Calculated properties

Eu₂SrZn (Cmcm) by r2SCAN+rVV10 → largest local moment 7.03 μB, magnetisation μ_0M 1.28 T, absolute spin polarisation at the Fermi level 66 %, energy change from FM to the most stable non-FM ordering 21 meV per magnetic atom